Calculated properties

r2SCAN gives the Cl-decorated dangling bond on an As atom bonded to two Ga and one In near the interface between Al$_{2}$O$_{3}$ and the In$_{0.5}$Ga$_{0.5}$As(110) substrate (1.0 Å into In$_{0.5}$Ga$_{0.5}$As from interface 2, the lower-side (110) In$_{0.5}$Ga$_{0.5}$As–Al$_{2}$O$_{3}$ interface) (remark: one site in one model; shallow levels aren't counted; a lower structure may be missing; the passivant also bonds to other atoms; a nearby site is lower; a lower state of another sort isn't counted) a stable charge state across the In$_{0.5}$Ga$_{0.5}$As band gap of 0.00 e.